monoclinic CuCd2InSe4 in Cm, under biaxial strain of +2% in the (010) plane by DFT-LDA -> strain energy 5.865 meV atom⁻¹, avg. in-plane stress (+ = tension) 1.840 GPa
cubic ScZrRuPt in F-43m, under biaxial strain of +2% in the (001) plane by SOGGA (remark: doubtful) -> strain energy 0.251 meV atom⁻¹
orthorhombic MgZnO2 in Cmmm, under biaxial strain of -0.75% in the (001) plane by rigid-ion Morse (force field) -> strain energy 0.407 meV atom⁻¹, avg. in-plane stress (+ = tension) -0.670 GPa
orthorhombic Ba4P2O in Cmce, under biaxial strain of +0.5% in the (001) plane by PET-MAD-S 1.6 (machine-learned potential) -> strain energy 0.306 meV atom⁻¹, avg. in-plane stress (+ = tension) 0.295 GPa
tetragonal TiTaSb in I4/mmm, +3.6% shear, axes [001] and [110] by SevenNet-0 (machine-learned potential) -> strain energy -0.175 meV atom⁻¹, τ -0.015 GPa
4H-carborundum in P63mc, +1% biaxial strain parallel to (10-10), zero out-of-plane strain by DFT (PBEsol) -> strain energy 3.118 meV atom⁻¹, avg. in-plane stress (+ = tension) 5.570 GPa
orthorhombic Ba5SSe4 in Immm, +0.8% [010] uniaxial strain by r2SCAN meta-GGA -> strain energy 0.593 meV atom⁻¹, applied uniaxial stress (σ > 0 for tension) 0.649 GPa
rhombohedral strontium zincate in R-3m, under biaxial strain of +1% in the (10-10) plane by r2SCAN meta-GGA -> strain energy 1.645 meV atom⁻¹, avg. in-plane stress (+ = tension) 1.400 GPa